Simulation summary

At the r²SCAN+U level, CrAsO4 in Cmmm, No. 65 shows an electron mass (along b) of 0.63 m_e, an electron mass (along c) of 0.68 m_e and an electron mass (along a) of 0.75 m_e.
According to r²SCAN+rVV10, C8H6Br2CdN4 in Cmcm, No. 63 has an electron mass (along c) of 2.2 m_e and an electron mass (along b) of 36 m_e.
At the r²SCAN+rVV10 level, KHS4 in P-1 shows an electron mass (along a) of 0.28 m_e, an electron mass (at 15° from c) of 9.2 m_e and an electron mass (at 13° from the normal to the ac plane) of 18 m_e.
According to r²SCAN+U, U3CrRb2O12 in R-3m, No. 166 has an electron mass (in the ab plane) of 5.2 m_e and an electron mass (along c) of 22 m_e.
At the r2SCAN level, Cu3LiCs2F12 in R-3m, No. 166 shows an electron mass (in the ab plane) of 11 m_e.
According to r²SCAN+rVV10, SnIn2CaCl6 in R3, No. 146 has an electron mass (in the ab plane) of 4.5 m_e and an electron mass (along c) of 0.70 m_e.
At the r2SCAN level, AgBi2O4 in P4/ncc shows an electron mass (in the ab plane) of 3.6 m_e and an electron mass (along c) of 3.9 m_e.
At the r²SCAN+U level, Li4CoFeO6 in P1 shows an electron mass (at 13° from [10−1]) of 1.4 m_e, an electron mass (at 13° from [110]) of 2.1 m_e and an electron mass (at 17° from [1−11]) of 47 m_e.
At the r2SCAN level, NbCsF6 in R-3, No. 148 shows an electron mass (in the ab plane) of 35 m_e and an electron mass (along c) of 37 m_e.
At the r2SCAN level, SrPF6Cl in R3m, No. 160 shows an electron mass (in the ab plane) of 0.49 m_e and an electron mass (along c) of 0.74 m_e.
At the r2SCAN level, BaLa2TeO8 in P-1, No. 2 shows an electron mass (at 11° from [1−10]) of 0.62 m_e, an electron mass (at 2° from [11−1]) of 0.70 m_e and an electron mass (at 12° from [011]) of 0.92 m_e.
According to r²SCAN+rVV10, ThAuTlTe3 in Cmcm, No. 63 has an electron mass (along a) of 0.58 m_e, an electron mass (along b) of 0.92 m_e and an electron mass (along c) of 1.8 m_e.
According to r2SCAN, ZrCaS3 in Pnma, No. 62 has an electron mass (along c) of 1.4 m_e, an electron mass (along a) of 1.6 m_e and an electron mass (along b) of 1.9 m_e.
According to r²SCAN+U, UGa2BaBr8 in P2/m, No. 10 has an electron mass (at 10° from a) of 8.3 m_e and an electron mass (at 10° from the normal to the ab plane) of 38 m_e.
At the r²SCAN+U+rVV10 level, MnCa3Br2Cl6 in C2/m, No. 12 shows an electron mass (at 8° from a) of 0.76 m_e, an electron mass (along b) of 0.81 m_e and an electron mass (at 8° from the normal to the ab plane) of 1.4 m_e.
At the r²SCAN+rVV10 level, DyPoBr in Pmmn, No. 59 shows an electron mass (along b) of 0.48 m_e, an electron mass (along a) of 0.78 m_e and an electron mass (along c) of 1.5 m_e.